Calculated properties

C replacing Si at the N-terminated TiN(111)/C54 TiSi2(001) coincidence interface, solute coverage of one atom per 1.38 nm², surface unit cells matched 7:19, relative rotation 4.2°, -3.1% and -3.6% strain on TiN, a < b < c setting by PBEsol (remark: not checked against measurements; an idealized interface, with no sites tried inside the TiN; the solute relaxes over 1 Å off that site) → segregation energy from its most stable form, off the lattice sites beside an empty Si site, in bulk TiSi2 (negative if bound) (most stable site) -2.58 eV